Mo2STe3 [Pmm2], neutral S-on-Mo antisite (site 1 of 4), 24-atom cell
functional: rev-vdW-DF2
remark: doubtful
net spin moment of the cell: 0.234 μB
largest spin moment on one atom: 0.094 μB

wurtzite-derived Mg₂PN₃, Nb at the Mg position, site fraction 1/12
functional: DFT-LDA
net spin moment of the cell: 3 μB
largest spin moment on one atom: 1.646 μB

Mo7Ni [Im-3m], Co substituting for Ni, 1 in 4
functional: r2SCAN meta-GGA
remark: doubtful
net spin moment of the cell: 2.5 μB

brownmillerite Ca₂Al₂O₅, Ge at the Al position (4-fold site), site fraction 1/8
functional: DFT-LDA
net spin moment of the cell: 1 μB
largest spin moment on one atom: 0.549 μB

Bi₃InO₆ [#148], Zn at the In position (site 2 of 2), site fraction 1/4
functional: DFT (PBEsol)
net spin moment of the cell: 0.976 μB
largest spin moment on one atom: 0.054 μB

Cu₂InAlS₂Se₂ [#5], neutral Al-site vacancy, 32 atoms per supercell
functional: DFT (PBEsol)
remark: doubtful: the moment doesn't fit the electron count, so bands are partly filled on this k-mesh
net spin moment of the cell: 0.517 μB
largest spin moment on one atom: 0.035 μB

HfSiO4 [I41/amd], Ir substituting for Hf, 1 in 8
functional: DFT (PBEsol)
net spin moment of the cell: 1 μB
largest spin moment on one atom: 0.494 μB

ringwoodite (Mg₂SiO₄), Ta at the Mg position, site fraction 1/8
functional: r2SCAN meta-GGA
net spin moment of the cell: 0.999 μB

In₃NP₂ [#156], neutral N-site vacancy (site 2 of 2), 36 atoms per supercell
functional: vdW-DF
net spin moment of the cell: 0.970 μB
largest spin moment on one atom: 0.143 μB

CdSnGe2O7 [Imma], Ag substituting for Cd, 1 in 4
functional: HSE06 hybrid DFT
net spin moment of the cell: 1 μB
largest spin moment on one atom: 0.517 μB

Cd₃Zn₄Se₇ [#146], Cu at the Cd position, site fraction 1/6
functional: DFT-LDA
remark: doubtful: the moment doesn't fit the electron count, so bands are partly filled on this k-mesh
net spin moment of the cell: 0.734 μB
largest spin moment on one atom: 0.192 μB

NpB₆ [#123], neutral B-site vacancy (site 2 of 2), 28 atoms per supercell
functional: DFT (PBEsol)
remark: doubtful
net spin moment of the cell: 0.469 μB
largest spin moment on one atom: 3.419 μB